eta-AuSn4 [Ccce], uniaxially strained by +2.4% along [100] by revTPSS → calculated band gap 0.0 eV
WTaMoNi5 [Cm] by HSE06 → calculated band gap 0.0 eV
Co3 Ge3 Pd1 Si1 [Cm], biaxial ε∥ = -1.6%, (100) plane by HISS → calculated band gap 0.0 eV
Ir1 La4 O7 [C2/m], -4.5% [010] uniaxial strain, lateral dimensions fixed by r2SCAN → calculated band gap 0.0 eV